Calculated properties

* tricarbonyl(2,3-dimethylbutadiene)ruthenium adsorbed on hydroxylated monoclinic ZrO2(-111), with 4.5 bridging OH per nm², non-dissociative adsorption, θ = 0.75 nm⁻²: r²SCAN+rVV10 deformation energy of the surface 0.02 eV, deformation energy of the adsorbate 0.07 eV, interaction energy of the deformed adsorbate and surface -1.03 eV, nonlocal dispersion term of the adsorption energy -0.60 eV
* CHF₃ adsorbed at the bare (010) face of β-Ga₂O₃, non-dissociative adsorption, θ = 0.73 nm⁻²: r²SCAN+rVV10 (remark: the surface is metastable, as it has a lower form) deformation energy of the surface 0.06 eV, deformation energy of the adsorbate 0.06 eV, interaction energy of the deformed adsorbate and surface -0.82 eV, nonlocal dispersion term of the adsorption energy -0.21 eV, zero-point energy change on adsorption 0.03 eV, highest harmonic wavenumber of the adsorbate 3155 cm-1
* SiH2I2 adsorbed on Si(100)-(2×1), with one F on each dimer atom, coverage 0.85 per nm², intact: r²SCAN+rVV10 (remark: at best metastable, as a reacted form is lower in r2SCAN+rVV10) deformation energy of the surface 0.09 eV, deformation energy of the adsorbate 0.00 eV, interaction energy of the deformed adsorbate and surface -0.47 eV, nonlocal dispersion term of the adsorption energy -0.30 eV, zero-point energy change on adsorption 0.02 eV, highest harmonic wavenumber of the adsorbate 2266 cm-1
* Cl₂ on Ru(0001) precovered with 0.25 ML O in hcp sites, (2×2) cell, non-dissociative adsorption, θ = 0.99 nm⁻²: r²SCAN+rVV10 (remark: a lower site may have been missed; at best metastable, as a reacted form is lower in r2SCAN+rVV10) deformation energy of the surface 0.00 eV, deformation energy of the adsorbate 0.00 eV, interaction energy of the deformed adsorbate and surface -0.26 eV, nonlocal dispersion term of the adsorption energy -0.13 eV, zero-point energy change on adsorption 0.01 eV, highest harmonic wavenumber of the adsorbate 509 cm-1